Calculated properties

[rev-vdW-DF2] α-cristobalite SiO2(101) with 4.9 single silanols per nm², band of the Hf-O stretch of OH bonded to Hf (mixed with the motion of the slab's own bonds; the highest in wavenumber of 3 such; one mode per cell) at the reacting site before the step Hf-O-H* + GaMe3 → Hf-O-GaMe2* + CH4 (earlier: HfCl4 binds at O-H and loses Cl as HCl, then H2O replaces the grafted group's Cl with OH, releasing HCl (three times)), 1.6 nm² cell: mean internuclear distance r of the bonds taking part in the stretch = 1.925 Å